- Tl$_3$Bi$_3$Te$_5$Se [Cm]: HISS calculated smallest valence-to-conduction band gap at the same k-point 1.001 eV, harmonic mean of the directional hole effective masses 0.203 m₀
- YCuSTe [R$\bar{3}$m]: PET-OMat-S (machine-learned potential) volume 23.8 Å3/atom
- W$_3$Co$_2$Al$_3$ [P$\bar{6}$2m], (11$\bar{2}$0)-plane biaxial strain: +1.2%: DFT (PBEsol) volume 14.3 Å3/atom
- TaSeS [R3m], R3m-type order, 25% pairs of dissimilar atoms: mBEEF (remark: doubtful: it includes the strain energy of another functional's geometry) total energy minus that of the R3m configuration in which 15% of pairs are unlike -9.720 meV per atom
- CaPdSb [P63/mmc]: DFT (PBEsol) ΔH$_f$ -0.86 eV per atom
- TiV$_3$S$_5$Te$_3$ [P3m1]: DFT-LDA electronic density of states near the Fermi level (within about 0.4 eV) 0.698 states/eV per atom, spin polarisation of the electronic states near the Fermi level -13.65 %, maximum local spin moment 0.740 Bohr magnetons
- Mo$_4$Rh$_8$Co$_3$Ni [Cm]: HSE06 hybrid DFT net magnetic moment μ 0.42 μB per atom
- Ba$_2$Ga$_3$Al$_4$Ge [P$\bar{4}$m2], (001)-plane biaxial strain: +4.5%: HSE06 hybrid DFT (remark: doubtful) energy relative to the unstrained structure 29.12 meV per atom